First-principles data

[MACE-MPA-0 (machine-learned potential)] Ca2Ir4InGe3 [P-4m2]: bulk modulus = 118 GPa
[DFT-PBEsol] LiZrPt2 [P4/mmm], lattice fixed to that of LiNbPt2: bulk modulus = 183 GPa
[PET-OMat-S (machine-learned potential)] Mg2ScHg [I4/mmm]: bulk modulus = 52 GPa
[MACE-MPA-0 (machine-learned potential)] In3Al3Sb2As4 [P3m1]: bulk modulus = 54 GPa